Within GGA-PBEsol, cubic Ag7 Cu1 in Fm-3m is found to have a formation energy from the elements of 0.04 eV/atom.
Within MACE-MPA-0 (machine-learned potential), tetragonal La8 O8 S1 Te3 in P4/mmm is found to have a formation energy from the elements of -3.15 eV/atom.